At the PBEsol level, CuAu-ordered Ga$_{0.5}$Al$_{0.5}$As (P$\bar{4}$m2) (+0.8% axial strain in the [001] direction) shows a bulk modulus B$_0$ of 70 GPa.
Experimentally, Rh2La (Fd-3m) has a band gap of 0 eV (a metal, no gap). According to PBEsol, cubic Laves phase Rh$_2$La has a calculated band gap of 0.00 eV.